Simulation summary

crystal & system & functional & remark & result \\
\hline
surface reaction CH$_{3}$NCH$_{2}$_ads → CH$_{3}$N_ads + CH$_{2}$_ads at the Co/Si-terminated (110) surface of CoSi$_{2}$ & - & RPBE//rev-vdW-DF2 & not checked against measurements & Δ$_{r}$E for separately adsorbed species -0.65 eV \\
TeO$_{2}$ (amorphous) & reaction Te-O + NH3 → Te-NH2 + H-O of one molecule with one Te-O bond, at one 1.84 Å bond picked for a low transition state, with the attacked Te bonded to 4 O, and the leaving O to 1 Te & r2SCAN on r2SCAN+rVV10 geometries & the same calculation in r2SCAN+rVV10 missed its lab check on reaction energies; a learned potential made the glass; the attacked bond doesn't fully break & reaction energy ΔE referenced to the isolated molecule and the bare glass, negative if favorable 0.71 eV \\
the reaction HCOOH* → HCOO* + H* on Ir(100) & - & optB88-vdW//rev-vdW-DF2 & not checked against measurements & Δ$_{r}$E for separately adsorbed species -0.80 eV \\
reaction Ru(acac)2(CO)* → Ru(acac)(CO)* + acac* on Al/Ru-terminated RuAl(110) & acac: acetylacetonate & rev-vdW-DF2 & this method puts whole depositions too far uphill & Δ$_{r}$E for separately adsorbed species -0.56 eV \\
the reaction CNH2* → NH2* + C* on Pt(111) & - & rev-vdW-DF2 & not checked against measurements & Δ$_{r}$E for separately adsorbed species 0.79 eV \\
fluorine-assisted abstraction CH$_{3}$OH* + F* → CH$_{3}$O* + HF* on Mo(321) precovered with 10.8 F per nm² & slab area 1.11 × 10⁻¹⁴ cm² per cell & optB88-vdW//rev-vdW-DF2 & not checked against measurements & Δ$_{r}$E for separately adsorbed species -0.13 eV \\
Ge(110) covered by 1 ML F (one per top Ge atom) & etch step (*Ge)GeF3 + Cl2(g) → *GeCl + GeClF3(g) (Cl2 breaking the last Ge-Ge back bond; once the site has reacted with 2 F2), periodic surface cell, 1.36 nm² in area & r2SCAN+rVV10 & not checked against measurements & ΔE (separated reactants → separated products) -2.68 eV \\
Si$_{4}$O$_{5}$N$_{2}$ (amorphous) & reaction Si-O + HCl → Si-Cl + H-O of one molecule with one Si-O bond, attack at the Si of one SiO3N1 unit, 1.64 Å bond taken as typical, leaving O shared by 2 Si with a bridging angle of 117° & r2SCAN+rVV10 & this method missed its lab check on reaction energies; a learned potential made the glass & reaction energy ΔE referenced to the isolated molecule and the bare glass, negative if favorable 1.22 eV \\
chlorine-assisted abstraction H$_{2}$O* + Cl* → HCl* + OH* on Rh(211) precovered with 5.6 Cl per nm² & slab area 1.07 × 10⁻¹⁴ cm² per cell & r2SCAN+rVV10//rev-vdW-DF2 & not checked against measurements; the slab's lower magnetic state isn't used & Δ$_{r}$E for separately adsorbed species 1.10 eV \\
surface reaction SiH$_{3}$SiH$_{2}$SiH$_{2}$* → SiH$_{2}$SiH$_{2}$* + SiH$_{3}$* on the Si termination of HfSi(210) indexed with b < c < a & - & optB88-vdW//rev-vdW-DF2 & not checked against measurements; an adsorbate has partly split & Δ$_{r}$E for separately adsorbed species -0.24 eV \\
a-Si$_{2}$N$_{2}$O (1.7 NH$_{2}$ nm⁻², 3.4 OH nm⁻², 3.4 NH nm⁻²) & etch step (*N)(*O)2SiF + HF(g) + H2O(g) → (*N)(*O)SiF2 + *OH + H2O(g) (HF breaking the Si-O back bond, with H2O as the proton's relay), reacting Si (pre-reaction bonds Si–F 1.59, Si–O 1.62/1.62, Si–N 1.70 Å), 1.62 Å bond broken, 1.18 nm² slab cell & RPBE//r2SCAN+rVV10 & not checked against measurements; its edge-sharing tetrahedra may be unusually reactive; one patch of a glass that a learned potential made; one site of one small amorphous model; the surface is metastable, as it has a lower form & ΔE$_{rxn}$ with reactants and products at infinite separation 0.20 eV; reaction energy before product desorption (relative to isolated reactants) -0.07 eV \\
surface reaction between Al(CH$_{3}$)$_{3}$F* and WF$_{5}$* giving Al(CH$_{3}$)$_{2}$F* and W(CH$_{3}$)F$_{5}$* on tungsten (110) & - & RPBE//rev-vdW-DF2 & this method puts whole depositions too far uphill; a pose with a barely broken bond is lower; a bond is so stretched that an adsorbate may be little more than its pieces & Δ$_{r}$E for separately adsorbed species 0.46 eV \\